DFT results

With r2SCAN+SOC, we obtain for Ga1 Pt2 Zr2 (010) in #15 (film thickness 8.4 Å) an E_vac − EF of 3.74 eV.
With DFT-r2SCAN, we obtain for Au5 Cu4 Ga2 (100) in #12 (film thickness 8.5 Å) an E_vac − EF of 4.61 eV.
With DFT-r2SCAN, we obtain for Au2 Ho1 (001) in #139 (film thickness 4.5 Å) an E_vac − EF of 4.32 eV.
With DFT-r2SCAN, we obtain for C3 V4 (101̄1) in #166 (film thickness 5.0 Å) an E_vac − EF of 4.78 eV.
With HISS, we obtain for Rh1 Sn4 (001) in #142 (film thickness 5.8 Å) an E_vac − EF of 4.37 eV.
Calculations on Co2 Ni3 (110) in #139 (film thickness 6.9 Å) with HSEsol (remark: doubtful: the run may have ended in a false, metastable or unconverged electronic or spin state) yield an E_vac − EF of 4.44 eV.
With DFT-r2SCAN, we obtain for the (001) surface of YbB12 in Fm-3m (7.5 Å film) an E_vac − EF of 5.14 eV. Measurements on YbB12 (phase not stated) find a work function of 4.2 eV (compact sample, effective value at 1900 K, thermionic emission).
Calculations on Pd2 Se6 Te1 (0001) in #162 (film thickness 19.4 Å) with MVS yield an E_vac − EF of 5.42 eV.